First-principles data

polar orthorhombic (Pca21) HfO2 with Mg on 3.12% of the cation sites, compensating vacancies on 1.56% of the O sites and uncompensated vacancies on 1.56% of the O sites, stress-free, one quasi-random Hf31MgO62 cell, single domain, axis 1 the long one and 3 along the polarization as counted from fluorite by DFT (r2SCAN) (remark: not checked against measurements) => piezoelectric coefficient e33 -1.23 C/m2, piezoelectric coefficient e31 -1.58 C/m2, piezoelectric coefficient e32 -1.33 C/m2, piezoelectric coefficient e15 -0.27 C/m2, piezoelectric coefficient e24 0.63 C/m2
polar orthorhombic (Pca21) HfO2 with Ba on 6.25% of the cation sites and compensating vacancies on 3.12% of the O sites, (001) film, -2% biaxial strain, Hf30Ba2O62 SQS cell, single domain, axis 1 = long axis, axis 3 ∥ P (fluorite reference) by r²SCAN+rVV10 (remark: not checked against measurements) => d33,eff of a clamped film along the film normal -2.60 pm/V
outward diffusion of H at the ferromagnetic Ni(111) surface, the most weakly bound atom of an adsorbed layer of 14.7 H atoms/nm² (7 per cell), with the others left on the surface, from its most stable site 2.15 to 4.3 Å deep to that up to 2.15 Å deep by r²SCAN+rVV10 on rescaled rev-vdW-DF2 geometries (remark: not checked against measurements) => overall energy barrier without zero-point correction 0.46 eV
Hf(NMe2)4 adsorbed on bare Ge(111), with adatoms and rest atoms (2×2), coverage 0.60 per nm², intact by r²SCAN+rVV10 => slab deformation energy 0.12 eV, E(adsorbate in adsorbed geometry) − E(relaxed free adsorbate) 0.48 eV, interaction term of the adsorption energy, with adsorbate and surface in their deformed geometries -1.98 eV, ΔEc,nl on adsorption (nonlocal dispersion term) -0.67 eV
zircon-type HfSiO4, La-H pair (La_Hf–H_i), charge -1, spin 1/2, about C1 symmetry, nucleus: La with 8 O at 2.31 to 2.50 Å and 1 H at 2.62 Å, part of the defect, 2.62 Å from the atom with the most spin by r²SCAN on HSE06 geometries (remark: this charge is never the stable one; the isotropic part lacks core polarization) => A_iso(¹³⁹La) -21.1 MHz, anisotropic ¹³⁹La hyperfine coupling constant b (A∥ = a + 2b) -0.46 MHz
hydroxylated (101) surface of α-cristobalite SiO2, 4.9 OH nm⁻², all single silanols, reaction O-AlMeCl* + OH → O-AlCl(OH)* + Me (ligand's substitution by a radical; following O-H* + AlMe2Cl → O-AlMeCl* + CH4; the grafted Al is bonded to one O and one OH of the surface), 1.63 nm² supercell by r²SCAN+rVV10 (remark: the saddle may be that of another motion) => d(Al–O) at the TS (bond formed) 1.73 Å, d(Al–C) at the TS (bond cleaved) 2.31 Å, lower bound on the size of the imaginary frequency along the reaction coordinate at the TS 55 1/cm
m-HfO2, In-Sn pair (InHf–SnHf), charge 0, spin 1/2, about C1 symmetry, nucleus: Sn with 7 O at 2.03 to 2.44 Å, part of the defect, 5.22 Å from the atom with the most spin by hybrid DFT (HSE06) (remark: a lower, rearranged state exists; the isotropic part lacks core polarization) => principal ¹¹⁹Sn hyperfine coupling constant of smallest magnitude 2.19 MHz, intermediate-magnitude principal value of the ¹¹⁹Sn hyperfine tensor 2.70 MHz, largest-magnitude principal value of the ¹¹⁹Sn hyperfine tensor 2.76 MHz
Nb4N3 (I4/mmm), Ta at the Nb position (TaNb), lowest of the nonequivalent sites, elemental-reference or zero-vacancy-energy bounds for the rich limits, equilibrium with other compounds disregarded by optB86b-vdW on r²SCAN geometries (remark: not checked against measurements) => Ta impurity formation energy in the Nb-rich limit, referenced to bulk Ta 0.06 eV, Ta impurity formation energy in the N-rich limit, referenced to bulk Ta -1.95 eV
(10-10) LaCl3, reaction La(CF3COO)2* + Cl* + CF3COOH(g) → La(CF3COO)3* + HCl(g) at a top La atom (originally bonded to 8 Cl), 1.96 nm² supercell by RPBE//r²SCAN+rVV10 (remark: not checked against measurements) => energy of reaction for ligand uptake 0.52 eV
interstitial O near the interface of SiO2 on Si(110), 1.2 Å into the Si from interface 2, bonded to 2 Si at charge 0, bonded to 2 Si at charge -2 by DFT (r2SCAN) (remark: one site in one model; one charge is only metastable; its rebonding leaves an atom further out short of a bond; a charge may be bound only by the small cell; the same calculation in HSE06 missed its lab check) => E(0/-1) − EV, with EV of Si 3.38 eV, E(-1/-2) − EV, with EV of Si 0.81 eV
AlN, Ga-vacancy pair (GaAl–VAl), charge state -3 by DFT (r2SCAN) (remark: such values missed their lab check) => N 1s initial-state CLS (binding-energy scale, perfect-crystal reference) of one atom at a distance of 1.3 Å from the defect centre -2.62 eV, N 1s initial-state CLS (binding-energy scale, perfect-crystal reference) of one atom at a distance of 2.1 Å from the defect centre -1.26 eV, initial-state N 1s core-level binding-energy shift relative to the perfect crystal, averaged over 2 atoms 2.6 Å from the defect center -2.94 eV, initial-state N 1s core-level binding-energy shift relative to the perfect crystal, averaged over 2 atoms 3.1 Å from the defect center -1.12 eV, N 1s initial-state CLS (binding-energy scale, perfect-crystal reference) of one atom at a distance of 3.7 Å from the defect centre -2.50 eV
the aqueous reaction HOCl + H16OSi10 (SMILES O[SiH]1[SiH]2[SiH2][SiH]3[SiH2][SiH]([SiH2]2)[SiH2][SiH]1[SiH2]3) → HCl + H16O2Si10 (SMILES O[Si]1(O)[SiH]2[SiH2][SiH]3[SiH2][SiH]([SiH2]2)[SiH2][SiH]1[SiH2]3), undissociated molecules at 1 mol/L in pure water, no explicit solvent by r²SCAN-D4/SMD//B3LYP-D4 (remark: checked against only a few measurements) => ΔG_rxn at 25 °C -346.5 kJ mol⁻¹